First-principles data

PET-OMat-S (machine-learned potential) gives TaNb2C3 (space group Immm) (-1.5% uniaxial strain along [001]) a ΔE vs. the undeformed cell of 3.036 meV/atom and a stress along the uniaxial loading direction (positive for tension) of -5.754 GPa.
Stillinger-Weber (force field) predicts that Hg3ZnCdSeTe4 (space group Cm) (+2.4% biaxial strain in the (010) plane) has a ΔE vs. the undeformed cell of 8.299 meV/atom and a mean in-plane stress (negative in compression) of 1.722 GPa.
PET-OMat-S (machine-learned potential) gives Zn2SSe (space group P3m1) (-1.5% uniaxial strain along [11-20]) a ΔE vs. the undeformed cell of 1.253 meV/atom and a stress along the uniaxial loading direction (positive for tension) of -1.238 GPa.
PET-OMat-S (machine-learned potential) gives PdTeSe (space group C2/m, no. 12) (+0.75% strain applied along the [010] axis) a ΔE vs. the undeformed cell of 0.288 meV/atom and a stress along the uniaxial loading direction (positive for tension) of 0.570 GPa.
PET-OMat-S (machine-learned potential) gives PtCo3GeSi3 (space group R3, no. 146) (+1.5% equibiaxial strain in (11-20)) a ΔE vs. the undeformed cell of 4.694 meV/atom and a mean in-plane stress (negative in compression) of 4.087 GPa.
DFT-LDA gives AlN (-1% equibiaxial strain in (0001)) a ΔE vs. the undeformed cell of 3.044 meV/atom and a mean in-plane stress (negative in compression) of -4.883 GPa.
GGA-PBEsol gives SnTi2 (space group P6_3/mmc, no. 194) (-1% equibiaxial strain in (0001)) a ΔE vs. the undeformed cell of 4.014 meV/atom and a mean in-plane stress (negative in compression) of -3.377 GPa.
CHGNet 0.3.0+D3(BJ) (machine-learned potential) predicts that Al2GaN3 (space group Immm, no. 71) (+1.6% uniaxial deformation along [100], cell otherwise fixed) has a ΔE vs. the undeformed cell of 2.825 meV/atom and a stress along the uniaxial loading direction (positive for tension) of 6.049 GPa.
GGA-PBEsol gives NbAgO3 (space group Cmcm, no. 63) (-1% strain applied along the [001] axis) a ΔE vs. the undeformed cell of 1.253 meV/atom and a stress along the uniaxial loading direction (positive for tension) of -3.023 GPa.
rigid-ion Morse (force field) gives GeSi3O8 (space group P-4) (+3% uniaxial strain along [100], other dimensions held) (remark: doubtful) a ΔE vs. the undeformed cell of 9.982 meV/atom and a stress along the uniaxial loading direction (positive for tension) of 5.841 GPa.
GFN1-xTB (tight binding) gives 1T-TiS2 (space group P-3m1, no. 164) (-1% equibiaxial strain in (0001)) (remark: doubtful: it relaxed to a cell whose proportions differ from the given one's by over 8%) a ΔE vs. the undeformed cell of 1.338 meV/atom and a mean in-plane stress (negative in compression) of -1.302 GPa.
r²SCAN gives anti-Ruddlesden-Popper Ba4Sb2O (space group I4/mmm) (+3% uniaxial strain along [110], other dimensions held) a ΔE vs. the undeformed cell of 6.511 meV/atom and a stress along the uniaxial loading direction (positive for tension) of 1.972 GPa.
PET-OMat-S (machine-learned potential) gives PbSb2O6 (space group P-31m, no. 162) (+1.6% equibiaxial strain in (10-10)) a ΔE vs. the undeformed cell of 3.592 meV/atom and a mean in-plane stress (negative in compression) of 2.326 GPa.
GGA-PBE predicts that monoclinic AgSbS2 (space group C2/c, no. 15) (-0.75% strain applied along the [001] axis) has a ΔE vs. the undeformed cell of 0.147 meV/atom, a stress along the uniaxial loading direction (positive for tension) of -0.242 GPa and a hole effective mass (harmonic mean over directions) of 1.189 m_e.
DFT-LDA gives SnSi2CGe2 (space group P3m1) (+2% biaxial strain in the (0001) plane, other dimensions held) a ΔE vs. the undeformed cell of 10.94 meV/atom and a mean in-plane stress (negative in compression) of 4.475 GPa.
GGA-PBE predicts that Zr3HfC4 (space group C2/m, no. 12) (+1.5% equibiaxial strain in (010)) has a ΔE vs. the undeformed cell of 8.681 meV/atom and a mean in-plane stress (negative in compression) of 7.114 GPa.
DFT-LDA predicts that vacancy-ordered double perovskite PtK2Br6 (space group Fm-3m, no. 225) (+1.5% equibiaxial strain in (001)) has a ΔE vs. the undeformed cell of 0.855 meV/atom and a mean in-plane stress (negative in compression) of 0.335 GPa.
GGA-PBE predicts that NiHI (space group P63/mmc) (+0.75% uniaxial strain along [0001]) has a ΔE vs. the undeformed cell of 0.340 meV/atom and a stress along the uniaxial loading direction (positive for tension) of 0.882 GPa.
GGA-PBEsol gives a nanosheet of ScGe2SbSe5 (isotropic in-plane strain of -1.5%) a ΔE vs. the undeformed cell of 3.888 meV/atom and a mean in-plane 2D stress (positive = tensile) of -2.744 N/m.
PET-OMat-S (machine-learned potential) predicts that a nanosheet of SnGeSSe (uniaxially strained by +1% along a shortest lattice vector) has a ΔE vs. the undeformed cell of 0.261 meV/atom and a uniaxial membrane stress (negative in compression) of 0.377 N/m.
MACE-MPA-0 (machine-learned potential) predicts that a nanosheet of VMoS4 (uniaxial strain of +2% in the sheet plane, transverse to the shortest primitive vector, no Poisson relaxation) has a ΔE vs. the undeformed cell of 4.220 meV/atom and a uniaxial membrane stress (negative in compression) of 2.275 N/m.
PET-MAD-S 1.6 (machine-learned potential) gives 6H-ZnSe (space group P63mc) (-1.5% uniaxial strain along [1-100]) a ΔE vs. the undeformed cell of 1.391 meV/atom and a stress along the uniaxial loading direction (positive for tension) of -1.257 GPa.
GGA-PBE gives a sheet of ZrS2 (+1.5% biaxial strain in its plane) a ΔE vs. the undeformed cell of 5.225 meV/atom and a mean in-plane 2D stress (positive = tensile) of 1.665 N/m.
r²SCAN gives GaInPAs (space group R3m, no. 160) (+1.2% equibiaxial strain in (0001)) a ΔE vs. the undeformed cell of 3.288 meV/atom and a mean in-plane stress (negative in compression) of 1.767 GPa.
PET-MAD-S 1.6+D3(BJ) (machine-learned potential) predicts that Sb4Se3Te3 (space group Pmn21) (+1% biaxial strain in the (010) plane) has a ΔE vs. the undeformed cell of 0.882 meV/atom and a mean in-plane stress (negative in compression) of 0.480 GPa.
PET-OMat-S (machine-learned potential) predicts that PtPd3Ni2Si3 (space group Amm2) (+3% uniaxial strain along [100]) has a ΔE vs. the undeformed cell of 2.916 meV/atom and a stress along the uniaxial loading direction (positive for tension) of 2.691 GPa.
GGA-PBE gives matlockite-type BaFCl (space group P4/nmm, no. 129) (+1.6% equibiaxial strain in (001)) a ΔE vs. the undeformed cell of 1.690 meV/atom and a mean in-plane stress (negative in compression) of 0.802 GPa.
PET-OMat-S (machine-learned potential) gives HfTiV2O8 (space group Imm2) (+1.6% biaxial strain in the (001) plane) a ΔE vs. the undeformed cell of 5.782 meV/atom and a mean in-plane stress (negative in compression) of 4.728 GPa.
PET-OMat-S (machine-learned potential) gives δ-MoN (space group P6_3mc, no. 186) (-1% equibiaxial strain in (0001)) a ΔE vs. the undeformed cell of 3.218 meV/atom and a mean in-plane stress (negative in compression) of -5.051 GPa.
GGA-PBEsol gives PtRb2I6 (space group Fm-3m, no. 225) (-3% equibiaxial strain in (001)) a ΔE vs. the undeformed cell of 4.312 meV/atom and a mean in-plane stress (negative in compression) of -0.566 GPa.
PBE+D3(BJ) predicts that monoclinic InSe (space group C2/m) (+3.6% biaxial strain in the (001) plane) has a ΔE vs. the undeformed cell of 14.08 meV/atom and a mean in-plane stress (negative in compression) of 2.515 GPa.
r²SCAN predicts that InGaZnO4 (space group R3m) (+1.5% biaxial strain in the (0001) plane) has a ΔE vs. the undeformed cell of 4.585 meV/atom and a mean in-plane stress (negative in compression) of 4.034 GPa.